DFT results

Compound & Case & Functional & Remark & Result \\
\hline
Cu(111) (clean surface) & reaction HfCp(NMe2)3 → Hf(C5H5)(NMe2)2* + NMe2* (HfCp(NMe2)3 = (cyclopentadienyl)tris(dimethylamido)hafnium), 0.88 nm² cell, gas at 10 Pa & transition-state theory on optB88-vdW//r2SCAN+rVV10 & r2SCAN+rVV10 missed its lab check on sticking probabilities; crowded by its periodic images; the product can fall back, so it assumes a further step that takes 1 s & log10 of the net rate per site in s⁻¹ at 150 °C, for this reaction in the absence of competing ones -6.1; log10 of the net rate per site in s⁻¹ at 250 °C, for this reaction in the absence of competing ones -8.3; log10 of the net rate per site in s⁻¹ at 350 °C, for this reaction in the absence of competing ones -9.7; log10 of the net rate per site in s⁻¹ at 450 °C, for this reaction in the absence of competing ones -10.7 \\
In$_{0.5}$Ga$_{0.5}$As grown pseudomorphically on InP(001) & interface 1 & r²SCAN & the alloy is an ordered stand-in; not checked against measurements & conduction band offset (CBM of InP less that of In0.5Ga0.5As) 0.39 eV \\